Simulation summary

| formula | symmetry | case | method | result |
|---|---|---|---|---|
| CaLaPd₂As₂ | P-3m1 | +3.6% uniaxial deformation along [11-20], cell otherwise fixed | r2SCAN meta-GGA | average distance from each atom to its closest neighbor 2.744 Å; shortest As–neighbor distance in the first coordination shell 2.527 Å; distance from As to its farthest first-shell neighbor 2.542 Å |
| YPdSi₂ | R-3m | lattice fixed to that of YPdGe₂ | r2SCAN meta-GGA | average distance from each atom to its closest neighbor 2.640 Å; mean bond length between the Si site and its 3 nearest neighbours 2.510 Å |
| Ba₃AsBr₃ | Pm-3m | lattice fixed to that of Sr₃AsBr₃ | r2SCAN meta-GGA | average distance from each atom to its closest neighbor 3.127 Å; mean bond length between the Ba site and its 6 nearest neighbours 3.127 Å |
| LiTeF₆ | Fm-3m | lattice fixed to that of AgTeF₆ | r2SCAN meta-GGA | average distance from each atom to its closest neighbor 2.015 Å; mean bond length between the Li site and its 6 nearest neighbours 2.330 Å |